Calculations on neutral V<sub>Ba</sub> in BaCrNiAs<sub>2</sub> (space group I-4m2) (25-atom simulation cell, with respect to the elemental phases) with WC (remark: doubtful: it includes the strain energy of another functional's geometry) yield a formation energy of 2.90 eV.
Calculations on Br<sub>Te</sub> in Cr<sub>5</sub>Te<sub>4</sub>Se<sub>4</sub> (space group C2/m) (on 1 of 8 sublattice sites) with mBEEF yield a density of states within about 0.4 eV of the Fermi level of 0.233 states/eV per atom, a spin polarisation near the Fermi level of 65.52 %, a net spin moment of the cell of 29.25 μB and a largest spin moment on one atom of 3.300 μB.
With PET-OMat-S (machine-learned potential), we obtain for Fe<sub>4</sub>CoGa (space group P4/mmm) (remark: without LO-TO splitting) a highest zone-center phonon frequency of 280 cm-1.
With PBEsol, we obtain for N<sub>Si</sub> (site 1 of 7) in ordered Sn<sub>0.3</sub>Si<sub>0.7</sub> (space group Imm2) (on 1 of 21 sublattice sites) (remark: doubtful: it relaxed to a cell whose proportions differ from the given one's by over 8%) a density of states within about 0.4 eV of the Fermi level of 0.178 states/eV per atom.